Crystal, Space group, System, Functional, Remark, Result
trigonal Ni3Ga2Al, "P-3m1, trigonal", "(10-10)-oriented surface, 10.5 Å film", DFT-LDA, -, electronic density of states near the Fermi level (within about 0.2 eV) 0.517 states/eV per atom
cubic K2TaNbO6, "Fm-3m, cubic", -, HSE06 hybrid DFT, -, θD from the mean sound velocity 674.8 K
orthorhombic VCr5, "Cmmm, orthorhombic", "(010)-oriented surface, 6.0 Å film", rev-vdW-DF2, doubtful: it includes the strain energy of another functional's geometry, surface energy σ 3.65 J m-2
triclinic Sc15Mo3N16F2, "P1, triclinic", far pair, PET-OMAD-S (machine-learned potential), -, pair binding energy (negative = bound) 0.054 eV
Pd3AuZn, C2/c, "(001) surface, 9.0 Å film", DFT (PBEsol), -, work function φ 5.19 eV
orthorhombic TaIr2Co, "Ama2, orthorhombic", -, r2SCAN meta-GGA, -, cell parameter a 4.371 Å; cell parameter along the b axis 9.438 Å; unit-cell parameter c 5.405 Å; mass density 18.60 g/cm^3; mean nearest-neighbor separation 2.615 Å; average distance from Ta to its 12 nearest neighbors 2.714 Å
In4Al2P3As3, Pmm2, "neutral As-on-In antisite (site 3 of 4), 24-atom cell", PBE0, -, theoretical widest band gap in the vicinity of the Fermi level 1.275 eV; theoretical energy of the lowest unoccupied state relative to the highest occupied state 1.275 eV
Au6InSn3, Cmc21, -, PET-OMat-S (machine-learned potential), -, GH 10.83 GPa; Young's modulus (Voigt–Reuss–Hill average) 30.90 GPa; ν_VRH 0.426; polycrystalline P-wave velocity 2.592 km/s; aggregate shear-wave velocity VS 0.930 km/s; θD from the mean sound velocity 112.4 K